tungsten substituted for silicon at the (112)[1-10] symmetrical tilt grain boundary in C11b-structured WSi2, one antisite atom per 0.82 nm²
functional: RPBE
remark: not checked against measurements; the antisite atom relaxes over 1 Å off that site
segregation energy from a substitutional site in bulk WSi2 (negative if bound) (most stable site): -2.53 eV

gas-phase reaction SiH(NMe2)3 → Si(NMe2)3 + H
functional: a collision-limit estimate on r2SCAN-D4//PBE0-D3(BJ)
remark: not checked against measurements
log10 of an upper bound on the high-pressure rate constant in s⁻¹ (200 °C): -23.6
log10 of an upper bound on the high-pressure rate constant in s⁻¹ (300 °C): -16.4
log10 of an upper bound on the high-pressure rate constant in s⁻¹ (400 °C): -11.4

a-SiBCN containing 8 at.% H (Si28B24N54C8H10 cell), reaction Si-C + HBr → Si-Br + H-C of one molecule with one Si-C bond, minimum over the sampled bonds of this type
functional: r2SCAN on r2SCAN+rVV10 geometries
remark: barely checked against measurements; the glass is a bond-switching model; this glass's gap and easiest reactions may be those of defects; probably about 0.2 eV too low, to judge by coupled cluster on molecules; the molecule may have easier ways to react
transition-state energy (relative to the free gas and the empty glass): 1.40 eV

silicon monovacancy near the interface of Si3N4 with the (001) face of silicon, 1.1 Å into the Si from interface 2, at a site bonded to 2 N + 2 Si, Fermi level at the VBM of Si, against Si
functional: DFT-r2SCAN
remark: one site in one model; includes a wider rearrangement of the stack; not converged with the cell's size; not checked against measurements
formation energy (charge +1): 3.44 eV

sphalerite-type AlN with Dy occupying 16.7% of the cation sublattice, no applied stress, one SQS realization with cell contents Al40Dy8N48
functional: DFT-PBEsol
remark: not checked against measurements
energy relative to the wurtzite phase: 72.0 meV per formula unit

a free-standing (101) film of 5 cation layers cut from tetragonal (P42/nmc) HfO2, indexed on a 3.6 × 3.6 × 5.2 Å cell, at +1.5% biaxial strain, bare
functional: one-shot HSE06 on r2SCAN+rVV10 orbitals and geometries
remark: not checked against measurements; it may have no barrier to the lower form; only metastable; the k-mesh can miss a band edge
ionisation energy (mean of both faces): 7.88 eV
electron affinity (mean of both faces): 2.01 eV
calculated band gap (counting any surface states): 5.9 eV

gallium arsenide, As-site vacancy adjacent to the H interstitial, charge -1, spin 1/2, about C1 symmetry, nucleus: Ga with 4 As at 2.45 to 2.46 Å, 4.13 Å from the atom with the most spin
functional: DD-PBE0 on HSE06 geometries
remark: this charge is never the stable one
net spin on the atom (in its Voronoi cell): 0.029 electrons

polar orthorhombic Hf0.5Zr0.5O2 (space group 29) with cation-site Sc at 6.25% and compensating O vacancies on 1.56% of the O sublattice, zero external stress, single Hf15Zr15Sc2O63 SQS cell, concerted ferroelectric switching via tetragonal geometry
functional: r2SCAN+rVV10
volume per cation site (at the transition state): 33.44 Å³
calculated band gap (at the transition state): 4.3 eV

bare ruthenium(0001), reaction Ru(EtCp)(NC4H4) → Ru(EtCp)* + NC4H4* (Ru(EtCp)(NC4H4) = (ethylcyclopentadienyl)(pyrrolyl)ruthenium), at a gas pressure of 10 Pa, in a 1.01 nm² simulation cell
functional: transition-state theory on rev-vdW-DF2//r2SCAN+rVV10
remark: this method missed its lab check on sticking probabilities; a higher saddle may lie on the way; crowded by its periodic images; the adsorbed molecule has a nearly broken bond; the product can fall back, so it assumes a further step that takes 1 s
log10 of the net rate per site in s⁻¹, ignoring competing reactions (150 °C): -3.7
log10 of the net rate per site in s⁻¹, ignoring competing reactions (250 °C): -2.8
log10 of the net rate per site in s⁻¹, ignoring competing reactions (350 °C): -2.1
log10 of the net rate per site in s⁻¹, ignoring competing reactions (450 °C): -1.6

gaseous C2HCl3, name: trichloroethylene
functional: ωB97X-D3(BJ)
zero-point energy: 0.692 eV
lowest harmonic wavenumber: 174 cm-1
highest harmonic wavenumber: 3256 cm-1

polar orthorhombic HfO2 (space group 29) with a cation-site Zr fraction of 50%, zero external stress, single Hf16Zr16O64 SQS cell, concerted ferroelectric switching via tetragonal geometry
functional: DFT-r2SCAN
remark: the same calculation in r2SCAN+rVV10 missed its lab check; real films switch at far lower fields
intrinsic coercive field from the path's steepest slope (forward): 14.3 MV/cm
intrinsic coercive field from the path's steepest slope (backward): 14.5 MV/cm

(benzene)(1,3-cyclohexadiene)ruthenium adsorbed on Si0.5Ge0.5(100)-(2×1), with one H on each dimer atom, coverage 0.82 per nm², intact
functional: r2SCAN+rVV10
remark: one random arrangement of the alloy; at best metastable, as a reacted form is lower in r2SCAN+rVV10
deformation energy of the surface: 0.00 eV
deformation energy of the adsorbate: 0.01 eV
interaction energy of the deformed adsorbate and surface: -0.58 eV
nonlocal dispersion term of the adsorption energy: -0.46 eV

an interstitial O2 molecule in amorphous In-Ga-Zn oxide (In:Ga:Zn = 1:1:4), at a site beside a void where it rests at charge 0 as a triplet O2 molecule, with O bonded to Zn at 2.48 Å, and O bonded to no metal, Fermi level at the conduction band minimum, against O2 gas
functional: DD-PBE0
remark: a learned potential made the glass; not checked against measurements, and a related check on crystals missed; without dispersion; one site in one model
formation energy (charge 0): 1.02 eV
formation energy (charge -1): -0.02 eV
formation energy (charge -2): -0.88 eV

wurtzite GaN [P63mc], P on N's site, net spin 1 μB at charge +1 and 0 μB at charge 0
functional: DD-r2SCAN
mass-weighted displacement ΔQ between the charge states (+1/0): 1.25 amu^½ Å
largest displacement of an atom between the charge states (+1/0): 0.07 Å

initially bare Si(100), with buckled dimers (p(2×2)), after adding 10.2 Cl per nm², one impact of a neutral 25 eV Ar atom, incident along the normal, aimed at a point 0.1 Å from the highest Si atom, on a line that passes 1.85 Å from Cl 1.0 Å above the top and 0.10 Å from Si at the top, slab at 0 K
functional: r2SCAN molecular dynamics
remark: one trajectory, not a mean
kinetic energy of the atoms that stay (at the run's end, after 576 fs): 5.60 eV
gain in potential energy (at the run's end, after 576 fs): 8.53 eV
energy carried off by the damping that stands for the surrounding solid (at the run's end, after 576 fs): 8.01 eV

W(CO)6 adsorbate on a clean bixbyite In2O3(111) slab, not dissociated, surface concentration 0.56E14 cm-2
functional: r2SCAN+rVV10
remark: not checked against measurements; the gap nearly closes, so it's sensitive to the cell and method; a bond of the surface opens
adsorption energy (negative if bound): -1.14 eV

α-cristobalite SiO2(101) with 4.9 single silanols per nm², reaction O-Hf(C5H5)(NMe2)2* → O-HfH(C5H5)(NMe2)* + MeN=CH2 (β-hydride elimination; following O-H* + HfCp(NMe2)3 → O-Hf(C5H5)(NMe2)2* + HNMe2; the grafted Hf is bonded to one O of the surface), 1.63 nm² cell
functional: transition-state theory on rev-vdW-DF2//r2SCAN+rVV10
remark: not checked against measurements; a lower path may exist; the products lie above the transition state
log10 of the rate constant of crossing the barrier in s⁻¹ (100 °C): -12.5
log10 of the rate constant of crossing the barrier in s⁻¹ (200 °C): -7.1
log10 of the rate constant of crossing the barrier in s⁻¹ (300 °C): -3.6
log10 of the rate constant of crossing the barrier in s⁻¹ (400 °C): -1.2

gaseous Li(MeCp), name: (methylcyclopentadienyl)lithium
functional: CCSD(T)//ωB97X-D3(BJ)
remark: not checked against measurements
vertical ionization energy: 7.72 eV
adiabatic ionization energy: 7.30 eV

amorphous Si3N4 with 4.3 NH2 and 4.3 NH per nm², carrying the product of Ru(dmbd)(CO)3 → Ru(dmbd)(CO)2* + CO, reaction Ru(dmbd)(CO)2* + H2 → Ru(dmbd)(CO)2(H2) (which leaves the surface), 1.16 nm² cell, gas at 10 Pa
functional: transition-state theory on r2SCAN+rVV10
remark: not checked against measurements; its edge-sharing tetrahedra may be unusually reactive; one patch of a glass that a learned potential made; the slab has a lower form
log10 of the net rate per site in s⁻¹, ignoring competing reactions (150 °C): -7.3
log10 of the net rate per site in s⁻¹, ignoring competing reactions (250 °C): -4.9
log10 of the net rate per site in s⁻¹, ignoring competing reactions (350 °C): -3.3
log10 of the net rate per site in s⁻¹, ignoring competing reactions (450 °C): -2.1

HfZrO4 [Pc], La on Hf's site, polar orthorhombic phase, Hf and Zr in alternate (001) planes, charge 0, spin 1/2, about C1 symmetry, nucleus: Zr with 7 O at 2.05 to 2.23 Å, 3.18 Å from the atom with the most spin
functional: DFT-HSE06
remark: a lower, rearranged state exists; the defect's images may have set the spin's place; the isotropic part lacks core polarization
axial ⁹¹Zr hyperfine coupling b (A∥ = a + 2b): -0.33 MHz

amorphous InGaZnO4 of low density (4.75 g/cm³), O atom (bonded to 1 In, 1 Ga and 1 Zn; 3.20 Å from the defect) at interstitial H (charge +1; as a hydroxyl; nearest metals Ga at 2.4 Å, Zn at 2.5 Å, Zn at 2.7 Å, Zn at 2.7 Å and Zn at 3.2 Å)
functional: DFT-r2SCAN
remark: such values missed their lab check; a learned potential made the glass
quadrupole coupling C_Q of ¹⁷O: 5.27 MHz
field-gradient asymmetry η: 0.47

gas-phase dissociation MoCp2(NH2) → MoCp2 + NH2
functional: PBE0-D3(BJ)//ωB97X-D3(BJ)
remark: not checked against measurements
bond dissociation energy at 0 K: 2.25 eV

reaction cyclo[CH2CH2CHCHCH]* → CpH* + H* on Si-terminated MnP-type RhSi(011) (axes b < a < c)
functional: harmonic transition-state theory on r2SCAN+rVV10//rev-vdW-DF2
remark: the same calculation in rev-vdW-DF2 missed its lab check on barriers
log10 of the forward rate constant in s⁻¹ (200 °C): 4.6
log10 of the forward rate constant in s⁻¹ (300 °C): 6.2
log10 of the forward rate constant in s⁻¹ (400 °C): 7.4
log10 of the backward rate constant in s⁻¹ (300 °C, per site at unit coverages): 4.8

amorphous gallium zinc oxide (1:5 Ga:Zn) with one O replaced by N, at an O site with original Zn–O bond lengths of 1.82, 2.05, 2.12 and 2.18 Å
functional: DFT-r2SCAN
remark: a learned potential made the glass; not checked against measurements, and a related check on crystals missed; one site in one model
transition level above valence band (+1/-1): 0.26 eV